Computed values

According to r²SCAN+SOC, a Bi dopant on a Se site (site 2 of 3) in a sheet of NiTa₂Se₆ (1 of 18 replaced) has a density of states within about 0.4 eV of the Fermi level of 0.234 states/eV per atom.
According to r²SCAN, a neutral vacancy on the In sublattice in Mg₃Pd₄In₂ in P-3m1 (supercell size: 36 atoms) has a density of states within about 0.4 eV of the Fermi level of 0.344 states/eV per atom.
At the r²SCAN level, a N dopant on an O site in SrCu₇O₁₂ in Im-3 (1 of 24 replaced) shows a density of states within about 0.4 eV of the Fermi level of 0.435 states/eV per atom.
According to PBEsol, a Cs dopant on a Ba site in BaPt₄In in F-43m (1 of 4 replaced) has a density of states within about 0.4 eV of the Fermi level of 0.444 states/eV per atom.